Computed values

Task: estimate the r²SCAN result for Be2CaO3 (Cmc21).
Answer: B_0 156 GPa

Q: What does r2SCANh give for FeO3Rb2 (C2/c)?
A: The r²SCANh bandgap E_g is 1.87 eV and the E_g,dir − E_g (r2SCANh) is 0.02 eV.

Q: What does r²SCAN give for CaGe2MnOs (I-4m2)?
A: The density ρ is 8.00 g/cc, the formation energy ΔE_cp relative to the most competing phases is 4 meV per atom, the cohesive energy E_c is 4.66 eV/atom and the density of states at the Fermi level is 0.38 per eV per atom.

Q: What does r2SCAN+rVV10 give for CoI2Se2Zr (P-3m1)?
A: The E_f is -0.89 eV/atom.

Q: What does r2SCAN+U give for orthorhombic BiMnO3?
A: The largest atomic magnetic moment is 3.39 Bohr magnetons, the saturation magnetic polarisation J_s is 0.77 T and the energy of the lowest non-ferromagnetic order relative to the ferromagnetic state is 10.6 meV per magnetic atom.
Experiment gives BiMnO3 (monoclinic perovskite, C2) an ordered moment of 3.2 μB (for Mn, 20 K, neutron powder diffraction). Experiment gives BiMnO3 (phase not stated) a saturation moment per atom of 0.72 μB (polycrystal, bulk).

Task: estimate the r²SCAN result for CuMnF5 (C2/c).
Answer: E_f -2.35 eV/atom

Task: estimate the r²SCAN result for Cl3LiMn (P1).
Answer: largest atomic magnetic moment 4.43 Bohr magnetons, saturation magnetic polarisation J_s 0.00 T and energy of the lowest non-ferromagnetic order relative to the ferromagnetic state -17 meV per magnetic atom

Q: What does PBE0 give for KMg(CO3)(HCO3)·H2O (P21/c)?
A: The net spin moment is 0.00 μ_B/atom.

Q: What does r²SCAN give for Cu5Ni2O7 (P1)?
A: The density ρ is 6.70 g/cc and the cohesive energy E_c is 4.31 eV/atom.

Task: estimate the r2SCAN+rVV10 result for C2KN3 (Cm).
Answer: density ρ 2.28 g/cc and cohesive energy E_c 5.40 eV/atom

Q: What does r²SCAN give for MnO2 (Pbcn)?
A: The energy of the lowest non-ferromagnetic order relative to the ferromagnetic state is -47 meV per magnetic atom.

Q: What does PBE linear response, Monte Carlo give for MnCo3N (Pm-3m) (transition: Curie)?
A: The linear-response Curie temperature T_C is 1001 K.

Q: What does HSEsol give for BaHg2O4Sr (R3m)?
A: The net spin moment is 0.00 μ_B/atom.

Q: What does r²SCAN give for Mn2TeO6 (P-31c)?
A: The E_f is -1.64 eV/atom.

Q: What does HSE give for BaO6ScSrTa (I-4)?
A: The net spin moment is 0.00 μ_B/atom.

Task: estimate the GGA-PBE result for Si3B3O9(BO3) (P1).
Answer: net spin moment 0.00 μ_B/atom

Q: What does r2SCAN+U give for O4ScW (Pnc2)?
A: The E_f is -2.89 eV/atom.

Q: What does r2SCAN+rVV10 give for BeHfZn (P63/mmc)?
A: The B_0 is 132 GPa.

Q: What does r2SCAN+rVV10 give for RbS3Tl5 (Cm)?
A: The mean atomic volume is 30.5 Å³/atom.

Task: estimate the r²SCAN result for GeHfSc3Si7 (Pmm2).
Answer: modulus of rigidity 77 GPa and elastic modulus 183 GPa

Q: What does r2SCAN+U give for CaCoF5 (C2/c)?
A: The mean atomic volume is 14.2 Å³/atom.

Task: estimate the r²SCAN result for Ag2NaPS4 (I-42m).
Answer: density ρ 3.68 g/cc, formation energy ΔE_cp relative to the most competing phases 0 meV per atom and cohesive energy E_c 3.28 eV/atom

Task: estimate the r2SCAN+U+rVV10 result for MnO4RbTi (P21/m).
Answer: largest atomic magnetic moment 3.32 Bohr magnetons, saturation magnetic polarisation J_s 0.00 T and energy of the lowest non-ferromagnetic order relative to the ferromagnetic state -27 meV per magnetic atom

Task: estimate the HSE result for KMg2P2Rb (P4/nmm).
Answer: theoretical band-gap energy 2.48 eV